Computed values

compound  space group  system  theory  remark  result
Bi1 Sb3 Se3 Te3  R3m, No. 160  -1.5% biaxial strain in the (001) plane  PET-OMAD-S+D3(BJ) (machine-learned potential)  -  energy relative to the unstrained structure 1.908 meV/atom; mean in-plane stress σ_∥ (positive = tensile) -0.802 GPa
Co2NiSi6  Immm  -  PBEsol  -  V/N 12.7 Å^3/atom
Co1 O6 Sc2 Zr1  Fm-3m, No. 225  -  PBE  -  maximum spin magnetic moment on a single atom 0.197 Bohr magnetons
tungsten diselenide  P63/mmc, No. 194  on the lattice of WS2  LDA  -  electron effective mass 0.36 m0
ordered GaTe0.5Se0.5  P-6m2, No. 187  at 1 GPa  LDA  -  V/N 25.4 Å^3/atom
Co7 Fe8 Ni1  P4/mmm, No. 123  -1% biaxial strain in the (001) plane  MEAM (force field)  -  energy relative to the unstrained structure 0.867 meV/atom; mean in-plane stress σ_∥ (positive = tensile) -1.156 GPa
O3 Se3 W2  Cmm2, No. 35  at 4 GPa  PBEsol  -  V/N 20.8 Å^3/atom
sodium cuprate(III)  P4/mmm, No. 123  -  r2SCAN  -  density of states within about 0.2 eV of the Fermi energy 0.672 states/eV per atom; mean Fermi velocity ⟨v_F⟩ 2.803 10⁵ m/s; energy relative to the Cmcm phase 236.7 meV/atom
Ag1 Co3  Pmmm, No. 47  -  PBE  doubtful: it includes the strain energy of another functional's geometry  ΔE_f 0.30 eV per atom
MoAg  Cmmm  -  PBEsol  -  density of states within about 0.2 eV of the Fermi energy 0.699 states/eV per atom; mean Fermi velocity ⟨v_F⟩ 5.594 10⁵ m/s
Ga3 O6 Sc1  Cm, No. 8  -  PBEsol  -  V/N 11.2 Å^3/atom
ordered Sn0.2Si0.8C  Imm2, No. 44  +1% biaxial strain in the (001) plane, other dimensions held  mBJ  doubtful  directional harmonic mean hole mass ⟨1/m_h*⟩⁻¹ 0.650 m0